Simulation summary

crystal; system; theory; remark; isotropic ¹¹⁵In hyperfine coupling [MHz]; principal ¹¹⁵In hyperfine value (smallest in size) [MHz]; principal ¹¹⁵In hyperfine value (middle in size) [MHz]; principal ¹¹⁵In hyperfine value (largest in size) [MHz]
underdense amorphous InGaZnO₄ of density 4.75 g/cm³; "In atom (neighbours O at 2.01, 2.06, 2.07 and 2.10 Å; nearest metal Zn at 3.25 Å; 4.76 Å from the defect) at an O vacancy (charge +1; the missing O was bonded to 2 In and 1 Ga; nearest metals Ga at 1.7 Å, In at 2.3 Å, In at 2.3 Å, Ga at 3.3 Å and Zn at 3.3 Å)"; HSE06 on r²SCAN geometries; "not checked against measurements; a learned potential made the glass; this method's Ga and In couplings were 30 to 70% too small in two measured radicals; the isotropic part lacks core polarization; this form is never the stable one in HSE06"; 186; 181; 181; 196